optB88-vdW predicts that WTi2SiC4 in Pm has an electronic density of states near the Fermi level (within about 0.4 eV) of 0.356 states/eV per atom.

r²SCAN+rVV10 predicts that TiW in R3 has an electronic density of states near the Fermi level (within about 0.4 eV) of 0.935 states/eV per atom.

OFR2 gives W2B in I4/mcm an electronic density of states near the Fermi level (within about 0.4 eV) of 0.538 states/eV per atom.

DFT-r2SCAN predicts that the Ge_Si^{0} defect in Sn3Ge7Si2 in C2 (36-atom cell) has an electronic density of states near the Fermi level (within about 0.4 eV) of 0.048 states/eV per atom.

v2-sregTM predicts that the V_C^{0} defect in Ti4AuGaC2 in P-6m2 (32-atom cell) (remark: doubtful: the average over energy may be far from the value at the Fermi level itself, and can even change the other way) has an electronic density of states near the Fermi level (within about 0.4 eV) of 0.640 states/eV per atom.

DFT-r2SCAN gives Al substituting for Fe in cubic BaFeO3 in Pm-3m (1 in 7) an electronic density of states near the Fermi level (within about 0.4 eV) of 0.228 states/eV per atom, a spin polarisation near the Fermi level of -6.09 %, a total spin magnetic moment of the cell of 23.12 Bohr magnetons and a highest spin moment of any atom of 3.154 Bohr magnetons.

WC gives a neutral Co-on-Cu antisite (next to 5 Al, 2 Co and 4 Cu) in CoCu5Al4 in C2/m (30-atom cell) an electronic density of states near the Fermi level (within about 0.4 eV) of 0.543 states/eV per atom, a spin polarisation near the Fermi level of -36.89 %, a total spin magnetic moment of the cell of 4.668 Bohr magnetons and a highest spin moment of any atom of 1.231 Bohr magnetons.

DFT-PBEsol predicts that W4Cr9 in R-3m has an electronic density of states near the Fermi level (within about 0.4 eV) of 1.115 states/eV per atom.

DFT-PBEsol gives the N_C defect (site 5 of 6) in Ta2TiSi3C6 in P3m1 (1 in 18) an electronic density of states near the Fermi level (within about 0.4 eV) of 0.317 states/eV per atom.

DFT-r2SCAN gives W2FeB2 in P4/mbm an electronic density of states near the Fermi level (within about 0.4 eV) of 0.409 states/eV per atom, a spin polarisation near the Fermi level of -8.10 % and a highest spin moment of any atom of 1.986 Bohr magnetons.

SG4 gives the Re_V defect in A15 V3Pd (1 in 24) an electronic density of states near the Fermi level (within about 0.4 eV) of 1.331 states/eV per atom.

DFT (LDA) gives the V_Ge^{0} defect (site 2 of 9) in Ge9Si2C in P3m1 (48-atom cell) an electronic density of states near the Fermi level (within about 0.4 eV) of 0.154 states/eV per atom.